Simulation summary

bare Mo(110), reaction Hf(MeCp)2Me(OMe) → Hf(MeCp)2(OMe)* + Me* (Hf(MeCp)2Me(OMe) = methoxo(methyl)bis(methylcyclopentadienyl)hafnium), 1.12 nm² cell, gas at 10 Pa / transition-state theory on rev-vdW-DF2//r2SCAN+rVV10 (remark: this method missed its lab check on sticking probabilities; with estimated vibrations) / log10 of the reverse rate constant in s⁻¹ (250 °C): -4.0 / log10 of the reaction probability per collision (250 °C): 0.0
hydroxylated m-HfO2(-111), OH_t = 2.3 nm⁻² and OH_br = 2.3 nm⁻² (t = terminal, br = bridging), reaction O-Hf(NEtMe)3* → O-Hf(NEtMe)(NMeCHMe)* + HNEtMe (hydrogen transfer between ligands; following O-H* + Hf(NEtMe)4 → O-Hf(NEtMe)3* + HNEtMe; the grafted Hf is bonded to two O of the surface), 1.31 nm² cell / r2SCAN+rVV10 / H-N distance at the transition state (a bond that the reaction forms): 1.34 Å / Hf-C distance at the transition state (a bond that the reaction forms): 2.36 Å / C-H distance at the transition state (a bond that the reaction breaks): 1.51 Å / Hf-N distance at the transition state (a bond that the reaction breaks): 2.28 Å / lower bound on the transition state's imaginary frequency: 1328 cm-1
a-InGaZnO (In:Ga:Zn = 5:1:3), O atom (bonded to 3 In and 1 Zn at 1.93 to 2.26 Å), defect-free, quenched sample 2 / HSE06 on r2SCAN geometries (remark: such values missed their lab check; a learned potential made the glass) / quadrupole coupling C_Q of ¹⁷O: 2.29 MHz
c-Si, H_i–N_i complex, charge 0, C1 symmetry, local vibrational mode: the highest of 4, mainly a stretch of N-H / r2SCAN (remark: the structure may be metastable in r2SCAN) / isotope shift of the harmonic wavenumber (D in place of the defect's H): -912.6 cm-1 / harmonic H/D wavenumber ratio (D in place of the defect's H): 1.370 / isotope shift of the harmonic wavenumber (¹⁵N in place of ¹⁴N at the defect's N): -7.2 cm-1
Cu solute at the (10-13)[1-210] symmetrical tilt grain boundary in hcp Ru, one solute atom per 0.67 nm² / RPBE (remark: only its sign in r2SCAN was checked against measurements) / Rice-Wang change in the work of separation per solute atom (negative if embrittling) (solute left where the cleavage finds it): -0.64 eV
adsorbed Al(N(CH3)2)3Cl on the Al-terminated (110) surface of γ-TiAl / rev-vdW-DF2 (remark: this method missed its lab check) / formation energy (against Al(s), CH4(g), NH3(g), HCl(g) and H2(g)): 0.81 eV
amorphous Si3N4 surface with 4.3 NH2 nm⁻² and 4.3 NH nm⁻², reaction N-H* + HfCp(NMe2)3 → N-Hf(C5H5)(NMe2)2* + HNMe2 (HfCp(NMe2)3 = (cyclopentadienyl)tris(dimethylamido)hafnium) at a full inhibitor layer of benzotriazole (bound by benzotriazole + NH2* → C6H4N3* + NH3; 3.4 per nm²), 1.16 nm² cell, gas at 10 Pa / transition-state theory on rev-vdW-DF2//r2SCAN+rVV10 (remark: not checked against measurements; from a constrained structure, not a true saddle; its edge-sharing tetrahedra may be unusually reactive; one patch of a glass that a learned potential made; the final products' energy is unknown; the slab has a lower form; with estimated vibrations) / log10 of the net rate per site in s⁻¹, ignoring competing reactions (150 °C): -64.4 / log10 of the net rate per site in s⁻¹, ignoring competing reactions (250 °C): -52.9 / log10 of the net rate per site in s⁻¹, ignoring competing reactions (350 °C): -45.1
gaseous SnMe(OH)3, name: trihydroxo(methyl)tin / B2GP-PLYP-D3(BJ)//ωB97X-D3(BJ) (remark: not checked against measurements) / vertical ionization energy: 10.71 eV / adiabatic ionization energy: 9.94 eV / adiabatic electron affinity: 0.42 eV / anion vertical detachment energy: 1.98 eV
a-InGaZnO4 with interstitial F, charge -1, as a fluoride ion, with F bonded to Ga at 1.88 Å, In at 2.49 Å, In at 2.56 Å / r2SCAN (remark: a learned potential made the glass) / highest harmonic wavenumber of the defect's atoms, with the host held: 485 cm-1 / Bader charge of that F: -0.81 e
the gas-phase reaction MoO2Br2 + Si(NH2)4 → MoO(OSi(NH2)3)(NH2)Br2, second reactant: a molecular model of an amino group; surface modeled: silicon nitride / transition-state theory with Eckart tunneling on r2SCAN-D4//ωB97X-D3(BJ) (ωB97X-V for some structures) (remark: not checked against measurements; another of the model's groups binds in the highest saddle, which may lie too low; overstated, as the saddle lies below the reactants) / log10 of the rate constant in cm³ molecule⁻¹ s⁻¹ (100 °C, high-pressure limit): -14.8 / log10 of the rate constant in cm³ molecule⁻¹ s⁻¹ (200 °C, high-pressure limit): -15.1 / log10 of the rate constant in cm³ molecule⁻¹ s⁻¹ (300 °C, high-pressure limit): -15.3 / log10 of the rate constant in cm³ molecule⁻¹ s⁻¹ (400 °C, high-pressure limit): -15.4
a-Al2O3 with a surface OH coverage of 7.2 per nm², reaction C6H15OSi* + H* → C6H16OSi at a full inhibitor layer of butyl(dimethylamino)dimethylsilane (bound by SiMe2(nBu)(NMe2) + H* → SiC6H15* + C2H7N; 2.7 per nm²), 1.11 nm² cell / transition-state theory on HSE06-D3(BJ)//r2SCAN+rVV10 (remark: r2SCAN+rVV10 missed its lab check on layers' densities and losses; one patch of a glass that a learned potential made; the slab has a lower form) / log10 of the net rate per site in s⁻¹, ignoring competing reactions (150 °C): 1.2 / log10 of the net rate per site in s⁻¹, ignoring competing reactions (250 °C): 4.7 / log10 of the net rate per site in s⁻¹, ignoring competing reactions (350 °C): 7.1 / log10 of the net rate per site in s⁻¹, ignoring competing reactions (450 °C): 8.7
CsCl-type AlPd / RPBE + Boltzmann transport with electron-phonon scattering (remark: the same calculation in r2SCAN missed its lab check) / phonon-limited resistivity at 295 K: 8.38 μΩ cm / electron mean free path at 295 K, as ρλ over the phonon-limited resistivity: 9.88 nm
Ge(100)(2×1) with two H atoms per dimer (one on each Ge), etch step (*Ge)2GeF2 + H2O(g) → (*Ge)GeF2(OH) + *GeH (H2O breaking the Ge-Ge back bond; once the site has reacted with 1 HF), 1.28 nm² cell / HSE06-D3(BJ)//r2SCAN+rVV10 with a ωB97M-V cluster correction (remark: not checked against measurements) / adsorption energy before reaction (negative if bound): -0.34 eV / reaction energy (from the separated reactants to the product): 0.20 eV
Pca2₁ ZrO2:N (3.12% anion-site substitution, 1.56% of O sites vacant for charge compensation), (001) film at -2% biaxial strain, Zr32O61N2 cell / LDA (remark: not checked against measurements) / lattice constant a: 5.104 Å / lattice constant b: 4.920 Å / lattice constant c: 5.124 Å
isolated Ga atom dissolved in borosilicate glass (B/Si = 4/15), mean over cells' lowest sites / PBEsol on r2SCAN geometries (remark: not checked against measurements; the glass is a bond-switching model) / transition level above valence band (+1/0): 4.31 eV
aqueous conversion of [V(OH)3(H2O)3] (octahedral, triplet) to [V(OH)3(H2O)2] (trigonal bipyramidal, triplet), balanced by liquid water / LC-ωPBE-D3(BJ)/SMD//B3LYP-D4 with no outer waters (remark: not checked against measurements) / standard Gibbs energy change at 25 °C: -22.0 kJ/mol